{"compound": "Co3PtAl4 intermetallic", "space_group": "Pmmm", "method": "r²SCAN", "density [g/cm³]": 8.217, "mean distance to the nearest neighbour [Å]": 2.472, "lattice constant a [Å]": 3.066, "lattice constant b [Å]": 3.983, "lattice constant c [Å]": 7.939, "mean distance from the Co site to its first shell of neighbours [Å]": 2.630}
{"compound": "Na3TeF", "space_group": "Pm-3m", "method": "HSE06", "volume [Å³ per atom]": 20.6}
{"compound": "Ru2FeAl", "space_group": "Fm-3m", "system": "+1.6% biaxial strain in the (110) plane", "method": "HSE06", "remark": "not the ground state", "calculated band gap [eV]": 0.00}
{"compound": "Sc2ZnSb4 (scandium zinc antimonide)", "space_group": "P-4m2", "system": "(001)-plane biaxial strain: -1.6%", "method": "vdW-DF2", "remark": "doubtful: the k-mesh, or the interpolation on it, may be too coarse", "density of states within about 0.2 eV of the Fermi level [states/eV per atom]": 0.364}